Calculated properties

Task: estimate the PBE0-D3(BJ)//ωB97X-D3(BJ) result for the electron-attachment-induced fragmentation of vapor-phase Si(SiCl3)Cl into Si(SiCl3)⁻ and neutral Cl (remark: not checked against measurements).
Answer: thermochemical threshold energy at 0 K 1.64 eV

Task: estimate the PBE0-D3(BJ)//ωB97X-D3(BJ) result for the F⁻ + C2H3F⁺ ion-pair channel of gas-phase CHF2CH2 under electron impact (parent molecule: 2,2-difluoroethyl radical) (remark: not checked against measurements).
Answer: thermochemical threshold energy at 0 K 9.20 eV